Computed values

bare Cu(100), C atom (in CH3; bonded to 3 H, and to 2 Cu of the surface) of the adsorbed product of the step AlMe3 → AlMe2* + Me*, coverage 0.99 per nm² by PBEsol ΔSCF on r2SCAN+rVV10 geometries (remark: its lab check passed, but had no case like this; the product may have lower forms) -> EB(C 1s) (EF = 0, calibrated to one experimental line) 283.43 eV
a single Pd adatom at a close-packed step of V(110) by RPBE (remark: the same calculation in r2SCAN+rVV10 missed its lab check on barriers; the program warned about an electronic state) -> diffusion barrier for hops on the terrace above the step 0.330 eV, energy barrier for hops parallel to the step, at its lower edge 0.325 eV, additional step-edge barrier for hopping down, taken as descent saddle energy minus terrace saddle energy 0.847 eV, step-descent barrier by exchange, from the upper step edge 0.425 eV, step-edge (Ehrlich–Schwoebel) barrier for interlayer exchange, descent saddle minus terrace saddle 0.227 eV
clean GaAs(110), C atom (bonded to 2 F and C, and to Ga of the surface) of intact adsorbed hexafluorobutadiene, adsorbed at an areal density of 0.74/nm² by HSE06 ΔSCF on r2SCAN+rVV10 geometries (remark: not checked against measurements) -> BE(C 1s) − BE(C 1s, C bonded to 2 F and C in C₄F₆ gas) -3.07 eV
diamond-cubic Ge, Nb_Ge center, at the measured lattice, charge -1, spin 1, about Td symmetry, nucleus: Ge with 3 Ge at 2.44 Å and 1 Nb at 2.53 Å, 2.53 Å from the atom with the most spin, mean of 4 alike by DD-PBE0 on HSE06 geometries -> integrated spin magnetization in the atom's Voronoi volume 0.041 electrons
a free-standing (0001) film of 4 cation layers cut from hexagonal (P-3m1) La2O3, indexed on a 3.9 × 3.9 × 6.1 Å cell, 2×2 cell, with 3 NH3 taken up on each face per 53 Å² cell by r2SCAN on r2SCAN+rVV10 geometries (remark: not checked against measurements) -> γ_surf (mean of both faces, relative to the crystal and free NH3 at 0 K) 0.3 J/m^2, energy referenced to the bulk hexagonal (P-3m1) phase and gaseous NH₃ at 0 K 141.9 meV per cation, E_ads per NH₃ on the clean slab (negative if exothermic) -0.501 eV
gaseous PtI, name: platinum monoiodide by binary-encounter-Bethe (BEB) theory on G0W0 levels//ωB97X-D3(BJ) (remark: not checked against measurements) -> electron collisional ionisation rate coefficient in a Maxwellian plasma with kT_e = 2 eV 9.1e-16 m³/s, electron collisional ionisation rate coefficient in a Maxwellian plasma with kT_e = 3 eV 5.8e-15 m³/s, electron collisional ionisation rate coefficient in a Maxwellian plasma with kT_e = 5 eV 3e-14 m³/s, electron collisional ionisation rate coefficient in a Maxwellian plasma with kT_e = 10 eV 1.2e-13 m³/s
pristine (111) facet of Ag, ordered monolayer of the sulfonic acid C4H10O3S (R-SO3H → RSO3* + ½ H2, R = butyl), 4.63 molecules per square nanometre, with 1 in the computational cell by optB88-vdW on rev-vdW-DF2 geometries (remark: not checked against measurements) -> per-molecule reaction energy ΔEr (from the uncoated surface and gaseous reactant, ΔEr < 0 favorable) -1.34 eV
an O vacancy near the interface of Al2O3 on As-terminated In0.5Ga0.5As(001), 2.1 Å into the amorphous Al2O3 from interface 2, the lower As-terminated (001) face of In0.5Ga0.5As against Al2O3, at a site bonded to 3 Al by HISS (remark: one site in one model; shallow levels aren't counted) -> defect charge q stable over the whole In₀.₅Ga₀.₅As bandgap 0.00 e
amorphous 3:2:1 indium-gallium-zinc oxide, 24 Ga atoms, melt-quench model no. 5, without defects by LAK on r2SCAN geometries (remark: such values missed their lab check; a learned potential made the glass) -> ⁷¹Ga C_Q magnitude averaged over all sites 14.5 MHz, mean absolute value of C_Q (eQV_zz/h) for ⁷¹Ga in the 17 GaO4 units 13.0 MHz, mean absolute value of C_Q (eQV_zz/h) for ⁷¹Ga in the 5 GaO5 units 19.1 MHz
free-standing ZrO₂ slab (parent phase: polar orthorhombic Pca21, orientation: (001), cation layers: 6), polar c direction, each 53 Å² 1×2 cell carrying 2 OH⁻ on its positive polar surface and as many H⁺ on its negative one, with 1 Ce in place of Zr in the outermost cation plane on the positive side by r2SCAN+rVV10 (remark: not checked against measurements; sensitive to the arrangement of H) -> doping-induced change in the vacuum level difference (positive polar surface minus negative polar surface) 0.01 eV
perovskite BaTiO₃/BaZrO₃ (110) superlattice, 3 and 1 cation planes in turn, stress-free, space group Pmm2 by r2SCAN+rVV10 (remark: not checked against measurements) -> O weight at the valence band maximum (VBM) 0.99, relative contribution of Ti orbitals to the CB edge 0.89, relative contribution of Zr orbitals to the CB edge 0.07
the aqueous cleavage of the In-P bond of In(OH)2(H2O)-PH2 (a cluster model of InP) by HF, 1 further explicit water, etchant at 1 mol/L, a path on which the metal first binds the new group by PBE0-D3(BJ)/SMD//B3LYP-D4 (remark: this method missed its lab check; includes the metal's uptake of water; the metal may hold too few waters) -> relative free energy of the product complex (PC) at 25 °C, with the sum of the isolated reactants set to zero 22.2 kJ/mol
the reaction SiH2Cl2* → SiHCl2* + H* on Si-terminated MnP-type RhSi(011) (axes b < a < c) precovered with 4.4 PF3 per nm², 1.58 nm² cell by harmonic transition-state theory on RPBE//rev-vdW-DF2 (remark: the reactant is unbound in this method, so this means little) -> log10(kf/s⁻¹) at 200 °C -4.7, log10(kf/s⁻¹) at 300 °C -2.0, log10(kf/s⁻¹) at 400 °C -0.1
dissociation of adsorbed CH₃CH₂I into C₂H₅* and I* on Ru(0001) bearing 2.9 trimethylenemethane per nm², 1.02 nm² cell, tmm: trimethylenemethane by rev-vdW-DF2 (remark: not checked against measurements) -> ΔE of reaction with adsorbates at infinite separation -1.40 eV
Rh_i in amorphous Ga₂O₃, total charge +2, EF halfway between the band edges, sample mean over cells with the metal at each cell's lowest-energy site by DD-PBE0 on r2SCAN geometries (remark: not checked against measurements; a learned potential made the glass) -> dissolution energy with respect to a free Rh atom -4.91 eV
O out-diffusion at the stepped Ir(211) surface, adsorbed oxygen at 15.1 atoms per nm² (11 per cell), only the most loosely bound atom below the surface, moving from its most favorable site between 2.15 and 4.3 Å deep to the most favorable one at most 2.15 Å deep by RPBE on rescaled rev-vdW-DF2 geometries (remark: not checked against measurements) -> energy barrier for the entire pathway, neglecting zero-point vibrational energy 1.60 eV
a free-standing (100) film of 6 cation layers cut from non-polar orthorhombic (Pbcn) ZrO2, indexed on a 5.0 × 5.6 × 5.2 Å cell, with 1 × (O replaced by NH) on each face per 29 Å² cell by r2SCAN+rVV10 (remark: not checked against measurements; the Pbcn crystal isn't quite a minimum; it may have no barrier to the lower form; only metastable) -> cation layer 1 effective coordination number (layers numbered from the surface, mean of top and bottom) 4.7, cation layer 2 effective coordination number (layers numbered from the surface, mean of top and bottom) 6.2, cation layer 3 effective coordination number (layers numbered from the surface, mean of top and bottom) 5.8
gas-phase dissociation Sc(NMe2)3⁺ → Sc(NMe2)2⁺ + NMe2 by ωB97M-V//ωB97X-D3(BJ) (remark: not checked against measurements) -> reaction energy for dissociation at 0 K 1.97 eV
amorphous In-Zn oxide (In:Zn = 5:1), O atom (bonded to 3 In and 1 Zn at 1.98 to 2.39 Å), defect-free, quenched sample 3 by r2SCAN with semicore states (remark: such values missed their lab check; a learned potential made the glass) -> ¹⁷O quadrupolar coupling constant C_Q 1.64 MHz
N vacancy near the interface of Si₃N₄ on the polar faces of GaN, 0.8-Å depth in GaN relative to interface 2, (0001̄) (N-polar) GaN face adjoining Si₃N₄, bonded to 3 Ga plus 1 Si atoms by HSE06 (remark: one site in one model; shallow levels aren't counted) -> equilibrium trap charge state with the Fermi level at Ev of GaN 1 e, favored charge state under n-type-limit conditions, EF = EC of GaN -2 e
periclase (MgO), Na_Mg–N_O, charge +1, spin 1/2, about Cs symmetry, nucleus: Na with 5 O at 2.20 to 2.23 Å and 1 N at 2.70 Å, part of the defect, 2.7 Å from the atom with the most spin by PBEsol on HSE06 geometries (remark: this charge is never the stable one) -> ²³Na quadrupolar coupling constant CQ 5.35 MHz, integrated spin magnetization in the atom's Voronoi volume 0.000 electrons
amorphous 1:4:1 indium-gallium-zinc oxide, hydroxyl's O at interstitial H (charge +1) by LAK ΔSCF on r2SCAN geometries (remark: a learned potential made the glass; without the cell's charged background, about 0.2 eV higher per unit of positive charge; some sites include a lasting rearrangement of the glass) -> average O 1s chemical shift from the mean oxygen binding energy in the defect-free film (32 sites) 1.52 eV, O 1s core-level binding energy shift relative to the O average in the defect-free film (minimum over 32 sites) 0.73 eV, O 1s chemical shift with respect to the average O 1s binding energy in the defect-free film, highest of 32 sites 2.28 eV, O 1s ⟨ΔEb⟩ over the 7 sites with bonds to 2 Ga (zero at the mean O binding energy of the film without defects) 1.61 eV, site-averaged oxygen 1s core-electron binding energy shift (ΔCEBE) for the 6 sites bonded to 1 gallium and 1 zinc atoms, relative to the oxygen mean in the defect-free film 1.56 eV, site-averaged oxygen 1s core-electron binding energy shift (ΔCEBE) for the 6 sites bonded to 1 indium and 1 gallium atoms, relative to the oxygen mean in the defect-free film 1.47 eV
Si2CN4 (space group Aea2), Zn on C's site by HSE06 -> nearest-neighbor Zn-N distance (charge state -2) 1.73 angstrom, distance of the Zn atom from the lattice site, charge -2 0.71 angstrom
amorphous gallium zinc oxide with an atomic Ga:Zn ratio of 1:5, O atom (neighbours Zn at 1.88 Å (which has 3 O), Ga at 1.94 Å (4 O), Zn at 2.13 Å (5 O), Zn at 2.15 Å (4 O); 2.12 Å from the defect) at an O vacancy (charge +2; the missing O was bonded to 4 Zn; nearest metals Zn at 1.9 Å, Zn at 2.0 Å, Zn at 2.3 Å, Zn at 2.4 Å and Ga at 2.9 Å) by HSE06 on r2SCAN geometries (remark: such values missed their lab check; a learned potential made the glass) -> ¹⁷O quadrupolar coupling constant C_Q -2.05 MHz, electric field gradient asymmetry parameter 0.58
4H-SiC (space group P63mc), Cl on C's site next to Ti on Si's site, 4H polytype, charge +1, spin 1, on the quasi-cubic site of C and the quasi-cubic site of Si, about Cs symmetry, nucleus: Si with 4 C at 1.89 to 1.90 Å and 1 Si at 2.62 Å, 5.75 Å from the atom with the most spin, mean of 2 alike by r2SCAN on HSE06 geometries (remark: the ground state is unsure) -> integrated spin magnetization in the atom's Voronoi volume 0.062 electrons
Ta on Hf's site near the interface of amorphous HfO2 on amorphous SiO2, 0.1 Å into the amorphous HfO2 from interface 2, at a site bonded to 7 O by HISS (remark: one site in one model; a metastable level in HSE06; includes a wider rearrangement of the stack; the same calculation in HSE06 missed its lab check) -> trap energy ET − EV for the +1/0 transition, with respect to the a-HfO₂ valence band 4.82 eV, trap energy ET − EV for the 0/-1 transition, with respect to the a-HfO₂ valence band 4.81 eV
Al(CH₃)ClI* → Al(CH₃)I* + Cl* on D0₂₃-ZrAl₃(110), Al-terminated by harmonic transition-state theory on RPBE//rev-vdW-DF2 -> log10(kf/s⁻¹) at 200 °C 11.9, log10(kf/s⁻¹) at 300 °C 12.1, log10(kf/s⁻¹) at 400 °C 12.2, log10 of the reverse rate constant in s⁻¹ at 300 °C, per site at unit coverages 11.1, log₁₀ of the surface reaction probability per collision from the gas phase at 300 °C 0.0
an antiparallel bilayer of CdI2-type ZnBr2 on HfSe2 in AbC AcB stacking, sites lettered from the bottom, anions in capitals, strained to a common lattice by LDA (remark: not checked against measurements) -> interlayer gap Δz between the interfacial atomic planes 3.025 angstrom, dipole potential step (upper vacuum relative to lower vacuum) 168.1 mV, rigid-layer shear mode frequency 15.1 cm-1, rigid-layer compressional mode frequency 29.7 cm-1
amorphous 3:1:1 indium-gallium-zinc oxide, In atom (bonded to 6 O; 2.99 Å from the defect) at interstitial H (charge +1; as a hydroxyl; nearest metals In at 2.6 Å, Ga at 2.7 Å, In at 2.7 Å, In at 2.9 Å and In at 3.0 Å) by r²SCAN (remark: such values missed their lab check, which had only other elements; a learned potential made the glass) -> ¹¹⁵In nuclear quadrupole coupling constant (C_Q) 127 MHz, electric field gradient asymmetry parameter 0.50
Al₃Nb (space group I4/mmm, No. 139), Os_Al center, lowest-energy inequivalent site by r²SCAN -> QTAIM atomic charge q(Os) -3.92 e, magnetic moment on the Os atom 0.44 μB, relaxation volume ΔV_rel 1.1 Å3, closest Os-Al contact 2.65 angstrom, closest Os-Nb contact 2.90 angstrom
amorphous gallium zinc oxide with an atomic Ga:Zn ratio of 1:1, O atom (bonded to 2 Ga and 2 Zn; 3.16 Å from the defect) at interstitial H (charge -1; as a hydroxyl; nearest metals Ga at 2.5 Å, Zn at 2.6 Å, Zn at 2.7 Å, Ga at 2.7 Å and Ga at 3.6 Å) by HSE06 on r2SCAN geometries (remark: such values missed their lab check; a learned potential made the glass; metals trap two of the electrons; includes a lasting rearrangement of the glass; the sign means little, as η is near 1) -> ¹⁷O quadrupolar coupling constant C_Q -1.89 MHz
amorphous gallium zinc oxide with an atomic Ga:Zn ratio of 1:2, metal with a share of the trapped electrons at an O vacancy holding one H (charge -1; with two electrons trapped on metals) by HSE06 on r2SCAN geometries (remark: such values missed their lab check; a learned potential made the glass; some sites may ionize in a larger cell; some sites include a lasting rearrangement of the glass; most sites are probably less stable than at charge +1) -> mean absolute ⁶⁷Zn quadrupolar coupling constant C_Q over 25 sites where that atom is Zn 25.6 MHz, ⁶⁷Zn NMR quadrupolar coupling magnitude abs(C_Q), lowest of 25 Zn sites 12.0 MHz, maximum magnitude of the ⁶⁷Zn quadrupolar coupling constant C_Q over 25 sites where that atom is Zn 44.8 MHz, spread (1 s.d.) in the absolute value of the nuclear quadrupole coupling constant C_Q of ⁶⁷Zn among 25 sites where the atom is zinc 8.9 MHz, ⟨abs(C_Q)⟩ of ⁶⁷Zn over 3 sites bonded to 2 O 42.4 MHz, ⟨abs(C_Q)⟩ of ⁶⁷Zn over 21 sites bonded to 3 O 23.2 MHz